Calculated properties

Compound  Symmetry  System  Theory  Average binding energy of interstitial O [eV/atom]  Volume expansion upon O insertion [%]  Oxygen uptake in atoms per formula unit  Energy above the convex hull of competing phases when fully loaded with oxygen [meV per atom]
GaFeSr2O5  Ima2, orthorhombic  element: O  r2SCAN+U  -0.11  7.1  1  52